Computed values

We ran r2SCAN+rVV10 with HSE06 band edges on TaAs2(100) (C2/m) on a SrTiO3(110) (Pm-3m) substrate (remark: this method failed a lab check: a barrier's change between two metals on one substrate) and found that its Φ_Bn is 0.101 eV and its Φ_Bp is 3.23 eV. We ran r2SCAN+rVV10 with HSE06 band edges on Ag(111) (Fm-3m) on a KNO3(11-20) (R3m) substrate (remark: this method failed a lab check: a barrier's change between two metals on one substrate) and found that its Φ_Bn is 1.21 eV and its Φ_Bp is 3.84 eV. When MoP(10-11) (P-6m2) on a Si3N4(10-10) (P63/m) substrate is calculated with r2SCAN+rVV10 with HSE06 band edges (remark: this method failed a lab check: a barrier's change between two metals on one substrate), the Φ_Bn is 3.77 eV and the Φ_Bp is 2.02 eV. We ran r2SCAN+rVV10 with HSE06 band edges on P4/mmm MnAl(001) on Cmc21 SrBi2Ta2O9(100) (remark: this method failed a lab check: a barrier's change between two metals on one substrate) and found that its Φ_Bn is 0.434 eV and its Φ_Bp is 3.30 eV. When Ru7B3(0001) (P63mc) on a ThSe2(001) (Pnma) substrate is calculated with r2SCAN+rVV10 with HSE06 band edges (remark: this method failed a lab check: a barrier's change between two metals on one substrate), the Φ_Bn is 0.0532 eV and the Φ_Bp is 0.998 eV. We ran r2SCAN+rVV10 with HSE06 band edges on Pnma SrNbO3(010) on P4mm PbTiO3(100) (remark: this method failed a lab check: a barrier's change between two metals on one substrate) and found that its Φ_Bn is 0.293 eV and its Φ_Bp is 2.56 eV. When Co2MnAl(110) (Fm-3m) on a ZnCr2O4(110) (Fd-3m) substrate is calculated with r2SCAN+rVV10 with HSE06 band edges (remark: this method failed a lab check: a barrier's change between two metals on one substrate), the Φ_Bn is 2.14 eV and the Φ_Bp is 2.11 eV. We ran r2SCAN+rVV10 with HSE06 band edges on Ni3S2(01-12) (R32) on an AlAs(110) (F-43m) substrate (remark: this method failed a lab check: a barrier's change between two metals on one substrate) and found that its Φ_Bn is 1.14 eV and its Φ_Bp is 0.841 eV. We ran r2SCAN+rVV10 with HSE06 band edges on Fm-3m Al(100) on F-43m SiC(110) (remark: this method failed a lab check: a barrier's change between two metals on one substrate) and found that its Φ_Bn is 0.490 eV and its Φ_Bp is 1.73 eV. In the lab, Al on SiC shows a Schottky barrier for electrons of 1.3 eV (300 K, n-type; average where reported values spread). In the lab, Al on SiC (6H) shows a Schottky barrier for holes of 1.71 eV (p-type, I-V). When ZrGe/Ge(111) is calculated with r2SCAN with HSE06 band edges, the Φ_Bn is 0.163 eV and the Φ_Bp is 0.490 eV. When I41/amd YSi2(001) on P4/nmm LaCuOS(001) is calculated with r2SCAN+rVV10 with HSE06 band edges (remark: this method failed a lab check: a barrier's change between two metals on one substrate), the Φ_Bn is 2.17 eV and the Φ_Bp is 0.682 eV. We ran r2SCAN+rVV10 with HSE06 band edges on ML GaTe contacted by Ru(10-10) (remark: the sheet didn't stay whole; this method failed a lab check: a barrier's change between two contacts, against spectra) and found that its Φ_Bn is 1.01 eV and its Φ_Bp is 1.11 eV. When Ir(111) bonded to HfO2(101) (tetragonal zirconia type) is calculated with r2SCAN+rVV10 with HSE06 band edges, the Φ_Bn is 3.11 eV. When ErMg(110) (Pm-3m) on a Sr2GeSe4(010) (Ama2) substrate, coincidence cell 2 is calculated with r2SCAN+rVV10 with HSE06 band edges (remark: this method failed a lab check: a barrier's change between two metals on one substrate; 4f levels left out), the Φ_Bn is 0.133 eV and the Φ_Bp is 2.50 eV. We ran r2SCAN+rVV10 with HSE06 band edges on ML SnS contacted by RuAl(110) (remark: this method failed a lab check: a barrier's change between two contacts, against spectra) and found that its Φ_Bn is 0.997 eV and its Φ_Bp is 1.14 eV. When SrTl(111) (Pm-3m) on an AgCoO2(0001) (P63/mmc) substrate is calculated with r2SCAN+rVV10 with HSE06 band edges (remark: this method failed a lab check: a barrier's change between two metals on one substrate), the Φ_Bn is 1.14 eV and the Φ_Bp is 1.66 eV. We ran r2SCAN with HSE06 band edges on V3Si/Si(111), with Ge segregation (remark: this method failed a lab check: a barrier's change on adding atoms) and found that its Φ_Bn is 0.449 eV and its Φ_Bp is 0.670 eV. When ML SnSe contacted by Y(0001) is calculated with r2SCAN+rVV10 with HSE06 band edges (remark: the sheet didn't stay whole; this method failed a lab check: a barrier's change between two contacts, against spectra), the Φ_Bn is 0.744 eV and the Φ_Bp is 0.802 eV. When I41/amd YSi2(103) on I-42d AgGaSe2(101) is calculated with r2SCAN+rVV10 with HSE06 band edges (remark: this method failed a lab check: a barrier's change between two metals on one substrate), the Φ_Bn is 0.451 eV and the Φ_Bp is 0.938 eV. When Pm-3m CoGa(111) on P2/c GdTaO4(010) is calculated with r2SCAN+rVV10 with HSE06 band edges (remark: this method failed a lab check: a barrier's change between two metals on one substrate; 4f levels left out), the Φ_Bn is 1.10 eV and the Φ_Bp is 4.50 eV. We ran r2SCAN+rVV10 with HSE06 band edges on Nb5Se4(100) (I4/m) on a HgF2(111) (Fm-3m) substrate (remark: this method failed a lab check: a barrier's change between two metals on one substrate) and found that its Φ_Bn is -0.271 eV and its Φ_Bp is 2.76 eV. When Ni2In3(01-11) (P-3m1) on a TeO2(101) (P41212) substrate is calculated with r2SCAN+rVV10 with HSE06 band edges (remark: this method failed a lab check: a barrier's change between two metals on one substrate), the Φ_Bn is 1.99 eV and the Φ_Bp is 2.14 eV. When Cu(110) (Fm-3m) on a HfO2(110) (Fm-3m) substrate, coincidence cell 4 is calculated with r2SCAN+rVV10 with HSE06 band edges (remark: this method failed a lab check: a barrier's change between two metals on one substrate), the Φ_Bn is 2.17 eV and the Φ_Bp is 3.26 eV. When Fd-3m TiW(111) [bcc (111)] on P63/mmc SrAgP(0001) is calculated with r2SCAN+rVV10 with HSE06 band edges (remark: this method failed a lab check: a barrier's change between two metals on one substrate), the Φ_Bn is 0.905 eV and the Φ_Bp is 0.0379 eV.